DFT results

harmonic transition-state theory on RPBE//rev-vdW-DF2 gives SiH3N(CH3)2* scission to SiH2N(CH3)2* + H* on Si-terminated PtSi (011) (axis convention b < a < c) precovered by 6.3 Cl nm⁻² (simulation cell of 1.58 nm² in the surface plane) (remark: may be too fast, as any rise to the separated fragments isn't counted; the reactant is unbound in this method, so this means little) a base-10 logarithm of the forward reaction rate constant in s⁻¹ at 200 °C of -13.3, a base-10 logarithm of the forward reaction rate constant in s⁻¹ at 300 °C of -9.2 and a base-10 logarithm of the forward reaction rate constant in s⁻¹ at 400 °C of -6.3.